Calculated properties

compound & case & theory & remark & stable charge with the Fermi level at the VBM of Ge [e] & stable charge with the Fermi level at the CBM of Ge [e] \\
\hline
Ge_2O≡Ge• dangling bond with added SH, near the HfO$_2$/Ge(001) interface & 0.3 Å into the Ge from interface 2, the lower (001) face of Ge against HfO2 & DFT-HSE06 & one site in one model; shallow levels aren't counted; a lower structure may be missing; the passivant also bonds to other atoms; a nearby site is lower; a lower state of another sort isn't counted & 2 & 0.00 \\